La8SbPTe6 in C2/m by PBEsol -> average distance from P to its 6 nearest neighbors 2.984 angstrom, average distance from Sb to its 6 nearest neighbors 3.154 angstrom
B1 Bi1 Ca1 S4 in C2/m by rVV10 -> lowest q = 0 optical phonon frequency ν_opt (minus sign if imaginary) 21.12 cm^-1